First-principles data

Task: estimate the r2SCAN+rVV10//rev-vdW-DF2 result for AlCl2 adsorbed on Ir(111) precovered with 4.8 AlCl per nm² (1.03 nm² cell) (remark: the same calculation in rev-vdW-DF2 missed its lab check on clean surfaces).
Answer: formation energy relative to Al(s), HCl(g) and H2(g) -4.57 eV and ΔE_ads relative to the clean surface (positive = weaker adsorption) -0.03 eV

Task: estimate the RPBE//rev-vdW-DF2 result for NH2* on Cl-precovered Rh(211), 5.6 Cl nm⁻² (1.07 nm² surface supercell) (remark: the same calculation in rev-vdW-DF2 missed its lab check on clean surfaces).
Answer: formation energy w.r.t. NH3(g) + H2(g) 0.26 eV and ΔE_ads relative to the clean surface (positive = weaker adsorption) 0.78 eV